Calculated properties

Crystal, Symmetry, System, Method, Result
orthorhombic Ag2HgGeSe2S2, "Fmm2, no. 42", electron carriers, HSE06+SOC, Seebeck coefficient at 300 K (doping 1e+18 per cm³) -222 μV/K; Seebeck coefficient at 300 K (doping 1e+19 per cm³) -77 μV/K; Seebeck coefficient at 300 K (doping 1e+20 per cm³) -23 μV/K
orthorhombic Ni4Nb2O9, "Pbcn, no. 60", "Nb 3d photoelectron line, reference: niobium, in space group 229", r²SCAN, binding energy from the valence band top 205.35 eV; binding energy shift 3.05 eV; initial state part of the shift 1.64 eV; screening part of the shift 1.41 eV
monoclinic LiErW2O8, "P2/c, no. 13", at 300 K, r²SCAN, lattice thermal conductivity (a) 2.3 W/(m K); lattice thermal conductivity (b) 1.2 W/(m K); lattice thermal conductivity (c) 1.7 W/(m K)
orthorhombic Li2B3O4F3, "P212121, no. 19", -, r²SCAN, rms displacement along one axis at 298 K (Li) 0.135 Å; rms displacement along one axis at 298 K (B) 0.105 Å; rms displacement along one axis at 298 K (O) 0.120 Å; rms displacement along one axis at 298 K (F) 0.149 Å
Sc(IO3)3, R-3, -, r²SCAN+rVV10, mean on site force constant (Sc) 231 N/m; mean on site force constant (I) 600 N/m; mean on site force constant (O) 224 N/m
Ga4Sb3As, P-43m, -, r²SCAN+rVV10, mean phonon frequency 155 cm-1; Debye temperature of the mean phonon frequency 297 K; widest phonon gap 9 cm-1; zero point energy 28.8 meV/atom; isochoric specific heat at 298 K 0.263 J/(g K)
tetragonal Mg30NiVO32, "P4/mmm, no. 123", at 600 K, r²SCAN+U, frequency below which heat is carried in 100 nm grains (50%) 150 cm-1; frequency below which heat is carried in 100 nm grains (90%) 393 cm-1
ZnCoFe4O8, F-43m, -, r²SCAN+U, mean on site force constant (Zn) 159 N/m; mean on site force constant (Co) 186 N/m; mean on site force constant (Fe) 248 N/m; mean on site force constant (O) 200 N/m